{"compound": "hydroxylated monoclinic-phase HfO2 (-111), OH site density 2.3 per nm² terminal plus 2.3 per nm² bridging", "system": "reaction O-H* + (O)2Hf(NEtMe)2* → (O)3Hf(NEtMe)* + HNEtMe (later ligand exchange; following O-H* + Hf(NEtMe)4 → O-Hf(NEtMe)3* + HNEtMe and then O-H* + O-Hf(NEtMe)3* → (O)2Hf(NEtMe)2* + HNEtMe; the grafted Hf is bonded to three O of the surface), 1.31 nm² surface cell", "method": "transition-state theory on ωB97M-V//r2SCAN+rVV10", "remark": "r2SCAN+rVV10 missed its lab check on barriers; a lower path may exist; the products lie above the transition state", "log10 of the rate constant of crossing the barrier in s⁻¹ (100 °C)": -4.1, "log10 of the rate constant of crossing the barrier in s⁻¹ (200 °C)": -0.6, "log10 of the rate constant of crossing the barrier in s⁻¹ (300 °C)": 1.7, "log10 of the rate constant of crossing the barrier in s⁻¹ (400 °C)": 3.4}
{"compound": "indium zinc oxide (amorphous, 1 In per 2 Zn)", "system": "Zn atom (bonded to 4 O at 1.91 to 2.16 Å), quenched structure 1, no defects", "method": "DFT-r2SCAN", "remark": "such values missed their lab check; a learned potential made the glass", "quadrupole coupling C_Q of ⁶⁷Zn [MHz]": -17.1, "field-gradient asymmetry η": 0.74}